Computed values

MgZn2O3 [No. 139], +1.6% equibiaxial strain in (001) by PBEsol → total energy per atom referenced to zero strain 3.546 meV per atom, average in-plane stress (tensile positive) 3.738 GPa